r²SCAN gives TiSSe (C2) (C2 order) a V/N of 27.6 Å3/atom.